According to r²SCAN, diffusion of the pair of substitutional O and a vacancy on N sites along the Σ13 (31-40) twin boundary in WC-type TaN (remark: not checked against measurements) has a defect formation energy at the boundary minus that of the same defect in bulk TaN of -3.86 eV.